First-principles data

1. WRh3 [P63/mmc], Ta substituting for W, 1 in 6: PBEsol density of states within about 0.4 eV of the Fermi level 0.670 states/eV per atom
2. delafossite PtCoO2, point defect Zr_Pt, 1 out of 7: PBEsol density of states within about 0.4 eV of the Fermi level 0.354 states/eV per atom
3. Fe3O4 [Amm2]: OFR2 density of states within about 0.4 eV of the Fermi level 0.400 states/eV per atom, largest spin moment on one atom 3.682 μB [measured: Fe3O4 (Fd-3m): ordered moment = 3.6 μB (single crystal, for Fe, 298 K, B (octahedral) site, possibly 1.2% Ti, room temperature uncertain)]
4. Ag2SnGeTe4 [Fmm2], neutral Ag-on-Ge antisite, 32-atom cell: r2SCAN density of states within about 0.4 eV of the Fermi level 0.299 states/eV per atom
5. Ge3Si8C [Cm], neutral Ge vacancy (next to 1 C), 36-atom cell: TM density of states within about 0.4 eV of the Fermi level 0.170 states/eV per atom
6. Ti2Nb3CN4 [P-6m2, #187], neutral point defect V_C, calculated in a cell of 40 atoms: r²SCAN+SOC density of states within about 0.4 eV of the Fermi level 0.401 states/eV per atom
7. Y6ZnTe3S2 [C2/m, #12]: r2SCAN density of states within about 0.4 eV of the Fermi level 0.392 states/eV per atom
8. Sr4PtAg [P4/mmm, #123]: HSEsol density of states within about 0.4 eV of the Fermi level 0.498 states/eV per atom
9. Sc3Cu2Ga9 [C2/m, #12], point defect Hf_Sc (next to 2 Cu and 10 Ga), 1 out of 6: r²SCAN+SOC density of states within about 0.4 eV of the Fermi level 0.305 states/eV per atom
10. Pd2AuSnSb [P3m1, #156], neutral point defect Au_Sb, calculated in a cell of 30 atoms: BEEF-vdW density of states within about 0.4 eV of the Fermi level 0.360 states/eV per atom
11. Sc3In2Te6 [C2/m, #12], point defect Bi_In, 1 out of 6: PBEsol density of states within about 0.4 eV of the Fermi level 0.177 states/eV per atom
12. CrPd3 [Fmmm], neutral O interstitial, 32-atom cell: HSE06 density of states within about 0.4 eV of the Fermi level 0.593 states/eV per atom, spin polarisation near the Fermi level -14.65 %, net spin moment of the cell 1.646 μB, largest spin moment on one atom 3.627 μB
13. MgPt6Bi [P4/mmm]: BEEF-vdW density of states within about 0.4 eV of the Fermi level 0.541 states/eV per atom
14. AgAl7 [P4/mmm, #123]: PBEsol (remark: doubtful) density of states within about 0.4 eV of the Fermi level 0.371 states/eV per atom
15. Ti3PdAl2 [Cmmm, #65], point defect In_Pd, 1 out of 6: HISS density of states within about 0.4 eV of the Fermi level 0.633 states/eV per atom
16. W2MoReS8 [Imm2, #44], neutral point defect V_S (site 1 of 4), calculated in a cell of 24 atoms: GFN1-xTB (tight binding) density of states within about 0.4 eV of the Fermi level 0.176 states/eV per atom
17. Y6As5Bi [C2/m, #12]: vdW-DF3-opt2 density of states within about 0.4 eV of the Fermi level 0.144 states/eV per atom
18. ScTe [P6_3/mmc, #194], point defect Sb_Sc, 1 out of 16: r2SCAN density of states within about 0.4 eV of the Fermi level 0.670 states/eV per atom
19. Sc5AsTe5 [C2/m]: HSE06 density of states within about 0.4 eV of the Fermi level 0.334 states/eV per atom
20. HfCoNiSi3 [R3m, #160]: BLYP density of states within about 0.4 eV of the Fermi level 0.394 states/eV per atom
21. Ti2In [Cmcm, #63], point defect Mg_In, 1 out of 12: PBEsol density of states within about 0.4 eV of the Fermi level 1.141 states/eV per atom
22. Nb3Te2 [I4/mmm, #139]: HSE06+D3(BJ) density of states within about 0.4 eV of the Fermi level 0.395 states/eV per atom
23. Nb5GaSb2 [C2/c, #15], neutral point defect V_Sb, calculated in a cell of 32 atoms: r2SCAN density of states within about 0.4 eV of the Fermi level 0.611 states/eV per atom
24. WCoGe [P31m, #157], point defect As_Ge (9-fold site), 1 out of 9: PBEsol density of states within about 0.4 eV of the Fermi level 1.077 states/eV per atom, net spin moment of the cell 0.000 μB, largest spin moment on one atom 0.000 μB